DFT results

We ran DFT-LDA on Hf0.25Zr0.75O2:Sc (Pca2₁, 12.5% cation-site substitution, 3.12% of O sites vacant for charge balance) (stress-free, one quasi-random Zr21Hf7Sc4O62 cell, single domain, axis 1 the long one and 3 along the polarization as counted from fluorite) (remark: not checked against measurements; the polar phase is strongly distorted) and found that its piezo coefficient d31 is 7.8 pm/V, its piezo coefficient d32 is -5.6 pm/V, its piezo coefficient d15 is 6.6 pm/V and its piezo coefficient d24 is 17.9 pm/V.